a mean-field microkinetic model on rev-vdW-DF2 (worse than guessing on published processes) gives thermal ALD of TiSi2 on Si-terminated C54-TiSi2(111) from Ti(CH3)2Cp2, then Si3H8 (doses: 10 Pa for 2 s then 100 Pa for 10 s, with 5 s purges) (remark: this model missed its lab check; the model has no sink for the precursor's carbon, so any that stays limits growth; saturation is unsure, as dense layers rebuild the surface; no growth of TiSi2, with solid SiC favoured; that may be false, as this functional puts deposition too far uphill) a net Si growth per cycle at 100 °C of 0.00 atoms/nm², a net Ti growth per cycle at 100 °C of 0.00 atoms/nm², a net Si growth per cycle at 200 °C of 0.00 atoms/nm² and a net Ti growth per cycle at 200 °C of 0.00 atoms/nm².